Crystal; Space group; Case; Theory; Remark; Theoretical VBM–CBM gap [eV]; observed
half-Heusler ZrRhSb; -; -; GW (G0W0 from PBEsol); -; 1.58; -
Mg7CdO8; Cmmm; -; HSE06; -; 4.30; -
zinc-blende SiGe; F-43m; +1.2% biaxial strain in the (110) plane; HSE06; -; 1.08; Si0.5Ge0.5 (alloy, amorphous): optical gap = 1.45 eV (film, hydrogenated a-Si,Ge:H, about 50 at.% Ge, glow discharge, Tauc plot)
Cd2SnSiAs4; I-42m; +3.6% uniaxial deformation along [100]; BEEF-vdW; -; 0.00; -
Sr6In2GaSi3; C2; -; SG4; -; 0.00; -
zinc-blende ZnTe; -; -; HSE06; -; 2.25; band gap = 2.26 eV (bulk)
Nb3CON; Imm2; -; HSE06; -; 0.00; -
ScHfNO2; I212121; -; r2SCANh; -; 3.44; -
Cs2CdO2; I4/mmm; on the lattice of Rb2CdO2; DD-RSH-CAM; -; 4.42; -
CaCo2GeP; I4mm; in the SrCo2GeP lattice; HSE06; -; 0.00; -
Rb2AuF5; P4/mmm; -; r2SCAN+rVV10; -; 0.56; -
wurtzite zinc sulfide; -; -; M06-2X; -; 6.14; band gap = 3.91 eV (2H, 2 K, gap at Gamma)
ScIn2AlN4; R3m; biaxially strained by +2% in the (0001) plane; evGW0@r2SCAN; -; 2.46; -
Rh2B; Pnnm; -; HSE12; -; 0.00; -
Ba2CuSi; R3m; -; LDA; -; 0.00; -
Ti4ZnInN2; P-6m2; -3% uniaxial deformation along [1-100]; LDA (VWN); -; 0.00; -
W2STe3; P-3m1; -; LDA; doubtful: the gap is so narrow that the bands may be crossed or inverted; 0.03; -
AlGa2P2Sb; Cm; biaxially strained by -1% in the (100) plane; GW (G0W0 from HSE06); -; 1.59; -
HgMg3Te4; Amm2; +2% uniaxial deformation along [001]; HSE06; -; 1.68; -
Ba2GeAl; R3m; -; r²SCAN; -; 0.00; -
indium tantalate; C2/m; under uniaxial strain of +1.5% in the [010] direction, other dimensions fixed; GGA-PBEsol; -; 3.35; -
Ti3C2N; P-3m1; +1.6% uniaxial deformation along [1-100]; mBEEF; -; 0.00; -
MgLaNi2P2; P-3m1; -0.5% biaxial strain in the (11-20) plane; PBEsol+DMFT; -; 0.00; -
Pb2TeSe6; C2/m; -; LDA+SOC; -; 0.00; -